DFT results

r2SCAN gives CaMg<sub>7</sub>Si<sub>4</sub> [P-43m, no. 215] (remark: doubtful: it includes the strain energy of another functional's geometry) a formation energy of -0.22 eV per atom.
r2SCAN predicts that YLaAl<sub>2</sub>O<sub>6</sub> [P2<sub>1</sub>/c, no. 14] has a formation energy of -3.43 eV per atom.
LDA gives TiWO<sub>5</sub> [I4mm, no. 107] a formation energy of -2.69 eV per atom.
r²SCAN+rVV10 predicts that ordered Ge<sub>0.75</sub>Si<sub>0.25</sub> [Cm, no. 8] (remark: doubtful: it includes the strain energy of another functional's geometry) has a formation energy of 0.04 eV per atom.
PBEsol predicts that CsLiTa2O6 [R3m] has a formation energy of -2.58 eV per atom.
PBEsol predicts that W<sub>3</sub>CrO<sub>12</sub> [P4, no. 75] has a formation energy of -2.00 eV per atom.
PBEsol predicts that Cd<sub>6</sub>S<sub>5</sub>Se [P3m1, no. 156] has a formation energy of -0.61 eV per atom.
PBE gives barium zirconium sulfide [P6<sub>3</sub>/mmc, no. 194] a formation energy of -1.79 eV per atom.
WC predicts that Pb<sub>2</sub>MgBr<sub>6</sub> [P-3m1, no. 164] has a formation energy of -1.23 eV per atom.
SCAN predicts that Pt<sub>2</sub>Ge [P6<sub>3</sub>/mmc, no. 194] (remark: doubtful: it includes the strain energy of another functional's geometry) has a formation energy of -0.25 eV per atom.
PBE predicts that magnesium nickel hydride [Cmmm, no. 65] (remark: doubtful: it includes the strain energy of another functional's geometry) has a formation energy of -0.14 eV per atom.
LDA predicts that MoSeTe [P-6m2, no. 187] has a formation energy of -0.50 eV per atom.
PBE gives MnGaS2I [P2/m] (remark: doubtful: it includes the strain energy of another functional's geometry) a formation energy of -0.42 eV per atom.
PBEsol predicts that MgZn<sub>2</sub>O<sub>3</sub> [P3m1, no. 156] (P3m1 order with 17% unlike pairs) has a formation energy of -1.90 eV per atom.
r2SCAN predicts that Fe<sub>13</sub>Mn<sub>3</sub> [P4/mmm, no. 123] (remark: doubtful: it includes the strain energy of another functional's geometry) has a formation energy of 0.15 eV per atom.
PBEsol predicts that TaSiC<sub>2</sub> [Pmm2, no. 25] has a formation energy of 0.43 eV per atom.
revTPSS gives Sn<sub>3</sub>Ge<sub>4</sub>Te<sub>7</sub> [C2/m, no. 12] (remark: doubtful: it includes the strain energy of another functional's geometry) a formation energy of -0.19 eV per atom.
PBE gives TaVSe<sub>5</sub> [I4mm, no. 107] (remark: doubtful: it includes the strain energy of another functional's geometry) a formation energy of -0.23 eV per atom.
PBE gives aluminum niobate [P-4m2, no. 115] a formation energy of -2.62 eV per atom.
MACE-MPA-0 (machine-learned potential) predicts that SnGeTe2 [Cm] has a formation energy of -0.21 eV per atom.
r2SCAN predicts that W<sub>2</sub>CoNi [Pmmm, no. 47] has a formation energy of 0.14 eV per atom.
PBE+D3(BJ) predicts that TaMoS<sub>4</sub> [P-6m2, no. 187] has a formation energy of -1.09 eV per atom.
PBE gives Cu<sub>4</sub>In<sub>7</sub>Sn [P-43m, no. 215] a formation energy of -0.01 eV per atom.
PBEsol gives PdNiGe<sub>2</sub> [Pmn2<sub>1</sub>, no. 31] a formation energy of -0.40 eV per atom.
SCAN gives RuNi2AgAl4 [R-3m] (remark: doubtful: it includes the strain energy of another functional's geometry) a formation energy of -0.61 eV per atom.
PBE gives A15 Ti<sub>3</sub>Ir a formation energy of -0.56 eV per atom.
r²SCAN+D3(BJ) predicts that In<sub>7</sub>PAs<sub>6</sub> [R3, no. 146] has a formation energy of -0.37 eV per atom.
PBE gives Co2Cu7P3 [P-3c1] a formation energy of -0.03 eV per atom.
PET-OMat-S (machine-learned potential) gives Fe3Ge [Pm-3m] a formation energy of -0.10 eV per atom.
r2SCAN gives ZnHgSTe [P4/mmm, no. 123] a formation energy of -0.11 eV per atom.
MACE-MPA-0 (machine-learned potential) predicts that Sr<sub>2</sub>LaNbO<sub>6</sub> [Amm2, no. 38] has a formation energy of -3.01 eV per atom.
When Zn2P2O7 (C2/c) is measured, the formation enthalpy is -600 kcal/mol (single crystal, 298.15 K). MACE-MPA-0 (machine-learned potential) predicts that beta-Zn2P2O7 [C2/m] has a formation energy of -2.13 eV per atom.